DFT results

At the r2SCAN+rVV10//rev-vdW-DF2 level, IrCl3 adsorbed on Ir(111) precovered with 11.6 Al per nm² (1.03 nm² cell) (remark: the same calculation in rev-vdW-DF2 missed its lab check on clean surfaces; an adsorbed state may be short-lived; it may split as it lands; the search may have missed a lower arrangement of the layer) shows a ΔE_ads (negative for stable adsorption) of -6.17 eV.
At the PBEsol on HSE06 geometries level, the Y_Zr-C_O complex in monoclinic O2Zr (P2_1/c, monoclinic) (charge +2, spin 1/2, on the O site with 3 Zr at a mean 2.09 Å, about C1 symmetry, nucleus: Zr with 7 O at 2.10 to 2.23 Å, 2.93 Å from the atom with the most spin) (remark: the isotropic part lacks core polarization) shows a Zr-91 spin-dipolar hyperfine constant A_dip (A∥ = A_iso + 2A_dip) of -2.60 MHz.
At the r2SCAN molecular dynamics level, the recoil ejection of Zn from the surface of fluorinated wurtzite ZnO(0001), with 5.6 bridging F per nm² (kick along the outward normal to the Zn atom, which has 3 Zn-O and 2 Zn-F bonds to the surface and lies 1.10 Å below the highest atom, 1.08 nm² cell at 0 K, one trajectory after a recoil of 5.727 eV, the departing fragment being the kicked atoms with any ligands that hung on them, less any that have broken away) shows a total on-site magnetic moment of the departing fragment's atoms at 14.23 fs of 0.00 μB, a total on-site magnetic moment of the departing fragment's atoms at 26.84 fs of 0.00 μB, a total on-site magnetic moment of the departing fragment's atoms at 44.58 fs of 0.00 μB, a total on-site magnetic moment of the departing fragment's atoms at 71.58 fs of 0.00 μB, a total on-site magnetic moment of the departing fragment's atoms at 119.58 fs of 0.00 μB and a total on-site magnetic moment of the departing fragment's atoms at 173.58 fs of 0.00 μB.
At the PBE0-D3(BJ)//ωB97X-D3(BJ) level, the gas-phase ion-pair formation e⁻ + Sn(MeCp)2 → Sn(MeCp)⁺ + MeCp⁻ + e⁻ (remark: not checked against measurements) shows a thermochemical threshold at 0 K of 6.10 eV.
At the harmonic transition-state theory on RPBE//rev-vdW-DF2 level, the reaction Cu(P(CH3)3)(acac)* → Cu(acac)* + P(CH3)3* on Al-terminated θ-CuAl2(001) precovered with 5.5 CH3 per nm² (1.83 nm² cell, acac: acetylacetonate) (remark: the surface itself rearranges; the layer rearranges into a higher form than its reference, and a lower one may exist; it may split as it lands; the saddle has no imaginary mode on a rigid slab; may be too fast, as any rise to the separated fragments isn't counted; further bonds break past the saddle; the reactant is unbound in this method, so this means little) shows a log10 of the forward rate coefficient in s⁻¹ at 200 °C of -10.3, a log10 of the forward rate coefficient in s⁻¹ at 300 °C of -6.5 and a log10 of the forward rate coefficient in s⁻¹ at 400 °C of -3.8.
According to TASK, interstitial O near the Al2O3/Si(001) interface (5.2 Å into the amorphous Al2O3 from interface 2, the lower (001) face of Si against Al2O3, bonded to 2 Al + 1 O at charge 0, bonded to 3 Al at charge -2) (remark: one site in one model; shallow levels aren't counted; its depth differs with its charge) has a single stable charge state over the full range of EF in the Si gap of -2 e.
At the r2SCAN+rVV10 level, a top Cu atom (originally bonded to 3 O) carrying 1 Me2amd (the surface has 1 H on its O atoms; Me2amd = N,N'-dimethylacetamidinate) on bare CuO(111) (1.39 nm² cell) (remark: r2SCAN+rVV10 distorts this crystal's cell) shows a net Bader charge on the Cu atom of 1.08 e, a total Bader charge on the ligands of -0.44 e, a distance the Cu atom is displaced outwards of 0.12 Å, a minimum Cu-surface bond length of 1.92 Å and a no. of Cu-surface bonds left of 3.
At the r2SCAN+rVV10 level, a surface O atom (bonded to H and 2 Al, and to Ga of the adsorbate; donating an H bond to O; 0.1 Å above the adsorbate-free surface's top heavy atom) beside intact adsorbed Ga(NMe2)3 on hydroxyl-covered (0001) face of alpha-Al2O3 bearing 15.3 bridged OH groups per square nanometre (at a coverage of 0.73/nm²) shows an O–H bond length of 0.99 Å, a minimum O–Al bond length of 1.91 Å, a longest O-Al bond distance of 2.11 Å, an oxygen–gallium bond distance to the adsorbate of 2.04 Å and a H···O distance of the donated hydrogen bond of 1.78 Å.
At the r²SCAN level, the point defect Sb_C in CTa (Fm-3m, cubic) (remark: not checked against measurements; may not be converged with the cell's size) shows a solution energy of Sb relative to bulk Sb and diamond of 8.56 eV.
At the rev-vdW-DF2 level, the band of the antisymmetric Si-H stretch of SiH3 bonded to Si (4 modes per cell) at the reacting site after the step Si2H6(g) → SiH3* + SiH3* (at two neighbouring top atoms (bare Si and bare Si)) on H-terminated Si(111) (apart from the reaction site) (simulation cell of 1.2 nm²) (remark: the product may have lower forms) shows a bond length averaged over the stretching bonds of 1.497 Å.
At the HSE06 on r2SCAN+rVV10 geometries level, Pca21 HfO2 with S replacing 3.12% of the anions (zero stress, Hf32O62S2 supercell, homogeneous switching with the polar and spacer layers exchanging roles) (remark: not checked against measurements; may be too low, as this method's own top may lie elsewhere) shows a transition-state energy for polarization switching, relative to the initial polar state of 56.3 meV per formula unit.
At the r2SCAN+rVV10//rev-vdW-DF2 level, AlH(CH3)2 adsorbed on the mixed aluminum/iridium-terminated (110) face of IrAl already covered with 7.8 CH3 species per square nanometer (A = 1.02 nm²) (remark: the same calculation in rev-vdW-DF2 missed its lab check on clean surfaces; an adsorbed state may be short-lived; a bond is so stretched that an adsorbate may be little more than its pieces; it may split as it lands; it binds differently on the clean surface) shows a change in adsorbate binding energy from the clean surface (positive = weakened, negative = strengthened) of 2.54 eV.
At the PBE0-D3(BJ) on r2SCAN+rVV10 geometries level, the reaction Si-O + NH3 → Si-NH2 + H-O of one molecule with one Si-O bond in amorphous CaMgSi2O6 (at one 1.68 Å bond picked as typical, with the attacked Si bonded to 4 O, and the leaving O to 2 Si and 1 Ca at angles of 89° and 124° to the bond) (remark: not checked against measurements; a learned potential made the glass; other bonds change too; the search is unsure in glasses with a metal; includes a lasting rearrangement of the glass) shows an insertion energy of the intact molecule from the gas phase to a site beside the bond in the empty glass of 1.51 eV.
According to HSE06 on r2SCAN geometries, a Ga atom (bonded to 5 O at 1.88 to 1.99 Å) in non-crystalline In-Ga oxide of metal composition In:Ga = 1:2 (defect-free, melt-quenched sample 5) (remark: such values missed their lab check; a learned potential made the glass) has a gallium-71 quadrupolar coupling C_Q of 9.4 MHz.
According to r2SCAN molecular dynamics, the recoil ejection of HfF from the surface of reconstructed bare m-HfO2 (001), with O swapped for 2 F at 0.9 nm⁻² (one trajectory at a recoil energy of 23.85 eV, collective outward-normal kick to HfF including bridging ligands, 6 Hf-O and 1 F-Hf surface bonds, Hf 1.42 Å below the highest atom, 1.06 nm² cell, 0 K, departing species defined as the kicked atoms and any ligands hanging on them, excluding any that split off) has a peak restoring force F_max on the ejecting fragment of 7.78 eV/Å and an elevation gain of the outgoing fragment where the pull-back force peaks of 0.59 Å.
According to r2SCAN on HSE06 geometries, the Sc_Hf-La_Zr complex in HfO4Zr (Pc, monoclinic) (polar orthorhombic phase, Hf and Zr in alternate (001) planes, charge -1, spin 1/2, about C1 symmetry, nucleus: O with 1 O at 2.09 Å, 1 Sc at 2.09 Å, 1 Zr at 2.09 Å and 1 La at 2.31 Å, with the most spin) (remark: this charge is never the stable one; in a test radical the isotropic part was over 25% off the all-electron value) has a ¹⁷O A_iso of -85.9 MHz and a ¹⁷O anisotropic HFCC A_aniso (A∥ = A_iso + 2A_aniso) of -83.4 MHz.
At the RPBE//rev-vdW-DF2 level, H2O adsorbed on Si-terminated PtSi(011) (axes b < a < c) precovered with 15.8 Si per nm² (1.58 nm² cell) (remark: the same calculation in rev-vdW-DF2 missed its lab check on clean surfaces; the surface itself rearranges; the search may have missed a lower arrangement of the layer) shows a ΔE_ads (negative for stable adsorption) of 0.12 eV and a change in adsorbate binding energy from the clean surface (positive = weakened, negative = strengthened) of 0.28 eV.
At the r2SCAN+rVV10 level, the TiN/Al0.67Sc0.33N/TiN stack in short circuit ((0001)-oriented wurtzite film, Ti-terminated (111) electrodes) (8 cation planes thick, ordered alloy with zigzag chains of the rarer cation, rock-salt TiN strained to fit the film, abrupt single-domain model, with W in place of the metal of the electrode's first plane at its top interface, polarized toward the top interface, at the interface that the polarization points toward) (remark: not checked against measurements; the electrode is strained by up to 5.6%; an electrode reconstructed) shows an interplanar distance from the film's interfacial cation layer to the nearest electrode plane of 2.61 Å, a buckling of the first electrode layer of 0.17 Å, an electrode Bader charge (half nearest the interface) of -3.78 e/nm², a ⟨q_Bader⟩ of the film's outermost N atoms of -2.21 e and a maximum protrusion of film nitrogen beyond the film's outermost cations of -0.51 Å.
According to r²SCAN, H interstitial near the a-Al2O3/β-Ga2O3(-201) interface (depth of 4.2 Å in amorphous Al2O3 from interface 2, 1 O neighbor(s) in charge state +1, 2 Al neighbor(s) in charge state -1) (remark: one site in one model; one charge is only metastable; its depth differs with its charge; the same calculation in HSE06 missed its lab check) has an ε(+1/-1) above the β-Ga2O3 valence band maximum of 4.01 eV.
At the GGA-PBEsol level, V at the coincidence interface of Cu(111) with Ta-terminated WC-type TaN(0001) (one solute atom per 0.66 nm², matched at 4:3 surface cells, rotated by 30°, TaN strained by -0.6% and -0.6%) (remark: not checked against measurements; an idealized interface, with no sites tried inside the TaN) shows a minimum segregation energy over all sites, relative to a substitutional site in bulk Cu (negative if bound) of -0.56 eV.
According to RPBE on rescaled r2SCAN geometries, the bound Ar–vacancy pair, with the vacancy on the Al site, in AlMo3 (Pm-3n, cubic) (Ar coordination: 12 Mo, includes vacancy creation, reference states: gaseous Ar, pure element for removed Al) (remark: not checked against measurements) has a solution energy without ZPE correction of 10.19 eV and a ΔE_sol (with r2SCAN ZPE correction) of 10.22 eV.
At the rev-vdW-DF2 level, SiH3CH3 adsorbed on Si-terminated IrSi(011) (axes b < a < c) precovered with 8.9 CH3 per nm² (A = 1.57 nm²) (remark: this method missed its lab check on clean surfaces; the layer rearranges into a lower form than its reference) shows a ΔE_ads (negative for stable adsorption) of -0.25 eV.
At the HSE06 level, C on S's site in 2H-WS2 (P63/mmc) (2H polytype, at the measured lattice, charge -2, C3v symmetry) shows an average distance between the defect C atom and 3 neighboring W atoms of 2.022 Å.
According to PBEsol on r2SCAN geometries, Al on Si's site in Ni3Si (Pm-3m) (remark: not checked against measurements) has a solution energy of Al relative to bulk Al and bulk Si of 0.28 eV.
At the ωB97M-V/SMD//B3LYP-D4 level, the second intermediate in the aqueous cleavage of the Ti-O bond of Ti(OSiH3)2(OH)-OSiH3 (a cluster model of a silicate of Ti) by HF (3 further explicit waters, etchant at 1 mol/L, a path on which the metal first binds the new group; at this point: with the bond whole and a new group other than water on the metal) shows a Wiberg bond order between the central Ti and the leaving O of 0.25, an IAO charge on the central Ti atom of 1.49 e, a leaving O atom charge (IAO) of -0.86 e and a Wiberg bond index of the newly formed Ti–F bond of 0.61.
At the r²SCAN level, Cu on Si's site in 3C-SiC (F-43m) (net spin 3 μB at charge 0 and 2 μB at charge -1) (remark: the spin is unsure; this method missed its lab check) shows a (0/-) level relative to the valence band maximum of 1.08 eV and a (0/-) level's depth below the conduction band minimum of 0.64 eV.
According to r²SCAN, V_C near the SiO2/4H-SiC(1-100) interface (in 4H-SiC, d = 2.0 Å from interface 1, site CN = 4 (Si)) (remark: one site in one model; the same calculation in HSE06 missed its lab check) has a Hubbard U of the defect level, U_eff, with q = -1 as the middle charge state of 0.08 eV and a Hubbard U of the defect level, U_eff, with q = -2 as the middle charge state of 1.67 eV.
At the ωB97X-D3(BJ) level, the homogeneous gas reaction in which CoH(PF3)3 oxidatively adds CH3CH2I to afford CoH(C2H5)I(PF3)3 (remark: a species has a lower, rearranged form; the path may end in a higher isomer of the product; a species is a high-lying singlet, not what would really form) shows a separation in the product of the carbon and iodine atoms whose bond was cleaved of 4.57 Å, a Mayer bond index for the cleaved C-I bond in the product of 0.05, a length of the newly formed Co–C bond in the product of 2.01 Å, a Co–C Mayer bond order in the product (new bond) of 0.90, a length of the newly formed Co–I bond in the product of 2.56 Å and a Co–I Mayer bond order in the product (new bond) of 0.82.
According to B3LYP-D4/C-PCM, TS2 for Si–O bond cleavage in Si(OSiH3)(OH)2-OSiH3 (SiO2 cluster model) by aqueous OH⁻ (1 further explicit water, etchant at 1 mol/L, associative path; at this point: Si-O breaks) has a Si–O distance to the leaving group of 2.281 Å and an imaginary-mode frequency νi (magnitude) of 161 cm^-1.
According to r2SCAN+rVV10, the band of the O-H stretch of hydrogen-bonded OH bonded to Si (the higher in wavenumber of 2 such; one mode per cell) at the reacting site after the step O-H* + Mo(NMe2)4 → O-Mo(NMe2)3* + HNMe2 on hydroxylated (101) face of α-cristobalite SiO2 with 4.9 OH nm⁻² present as single silanols (simulation cell of 1.6 nm²) (remark: such values missed their lab check in r2SCAN+rVV10; the product may have lower forms; rough for a hydrogen-bonded group) has an anharmonic vibrational frequency in the Morse approximation of 3324 cm^-1.
At the optB88-vdW//rev-vdW-DF2 level, Si2Cl6 adsorbed on the mixed cobalt/silicon-terminated (100) face of CoSi already covered with 3.4 PF3 species per square nanometer (A = 1.17 nm²) (remark: the same calculation in rev-vdW-DF2 missed its lab check on clean surfaces) shows a ΔE_ads (negative for stable adsorption) of -1.25 eV.
According to ωB97M-V//ωB97X-D3(BJ), the gas-phase dissociative electron attachment e⁻ + SbMe2Ph → SbMePh⁻ + CH3 (remark: not checked against measurements) has a thermochemical threshold at 0 K of 1.26 eV.